Simulation summary

We ran DFT-HSE06 on KLuP₂S₆ (space group P312) and found that its calculated smallest valence-to-conduction band separation at the same k-point is 4.08 eV.
When KCaF₃ (space group R-3c) is calculated with r²SCAN0, the calculated smallest valence-to-conduction band separation at the same k-point is 10.12 eV and the mass density is 2.73 g/cm³. In experiments on KCaF3 (Pnma), the band gap is 10.86 eV and the density is 2.67 g/cm³ (single crystal, laser host, lightly Yb-doped).
When ordered ThSe₁.₅S₀.₅ (space group P2₁/m) is calculated with DFT-HSE06, the calculated smallest valence-to-conduction band separation at the same k-point is 1.16 eV.
We ran DFT-HSE06 on KNaPtAs₂ (space group P2₁/c) and found that its calculated smallest valence-to-conduction band separation at the same k-point is 1.55 eV.